Sn2S in P63/mmc by PET-OMAD-S (machine-learned potential) (remark: without LO-TO splitting) => highest phonon wavenumber at q = 0 (without LO–TO splitting) 154 1/cm
ordered Hg₀.₂Zn₀.₈Te in P3m1 by DFT-HSE06 => calculated lowest direct band-gap energy E_dir 1.172 eV
CdHg4Zn3Se8 in R3m by DFT-PBEsol => VRH shear modulus G 17.60 GPa, Hill Young's modulus EH 47.69 GPa, C11 79.58 GPa, C12 40.34 GPa, C13 39.61 GPa, C33 97.11 GPa
AgLuMg₂ in F4̄3m by optB86b-vdW (remark: without LO-TO splitting) => highest phonon wavenumber at q = 0 (without LO–TO splitting) 252 1/cm